DFT results

a Si dangling bond (backed by three C) near the interface of SiO2 on the polar faces of 4H-SiC, 0.8 Å into the 4H-SiC from interface 1, the Si face, (0001), of 4H-SiC against SiO2, total charge 0, reaction: Si-Cl + H2O → Si-OH + HCl
functional: hybrid DFT (HSE06)
remark: one path at one site in one model; an end point may not be fully relaxed; not checked against measurements
forward barrier: 1.69 eV
reverse barrier: 1.92 eV
reaction energy (final less initial state): -0.23 eV

N dangling bond (backed by two Si) near the interface of nitrided SiO2 on Si0.75Ge0.25(110) strained to Si, 0.3 Å into the amorphous SiO2 from interface 2, total charge 0, reaction: N• + H2 → N-H + H
functional: RPBE
remark: one path at one site in one model; the released atom ends up bonded, not free; the reactants have a lower arrangement; not checked against measurements
forward barrier: 0.74 eV
reaction energy (final less initial state): -0.97 eV

three-coordinated Si dangling-bond site (all three neighbours O) near the interface of SiO2 on a Si(001) substrate, interface model 2, 2.6 Å into the amorphous SiO2 from interface 1, total charge 0, reaction: Si-H + HCl → Si-Cl + H2
functional: hybrid DFT (HSE06)
remark: one path at one site in one model; not checked against measurements
forward barrier: 1.99 eV
reverse barrier: 2.35 eV
reaction energy (final less initial state): -0.35 eV

V_O near the a-HfO2/a-Al2O3 interface, 0.9 Å into the amorphous Al2O3 from interface 1, total charge +2, reaction: H in the O vacancy + H on a nearby anion → the vacancy + H2
functional: hybrid DFT (HSE06)
remark: one path at one site in one model; the reactants have a lower arrangement; not checked against measurements
forward barrier: 0.11 eV
reaction energy (final less initial state): -1.97 eV